Co(iPr-amd)2/purge/SiH₂I₂/purge thermal ALD process for CoSi₂ on CoSi₂(111) (Si termination), doses: 10 Pa for 2 s then 100 Pa for 10 s, with 5 s purges, iPr-amd: N,N'-diisopropylacetamidinate
functional: a mean-field microkinetic model on rev-vdW-DF2 (worse than guessing on published processes)
remark: this model missed its lab check; growth from the precursor alone may be false; the precursor already loosens a ligand as it lands; the model has no sink for the precursor's carbon, so any that stays limits growth; saturation is unsure, as dense layers rebuild the surface; unlimited, CVD-like growth from an endless supply of gas, off the film's composition, with solid C favoured
net Co growth per cycle (300 °C): 3.4 atoms/nm²
net Si growth per cycle (300 °C): 0.26 atoms/nm²